Calculated properties

* V6AlSb in Pm-3: AM05 density of states within about 0.2 eV of the Fermi energy 1.618 states/eV per atom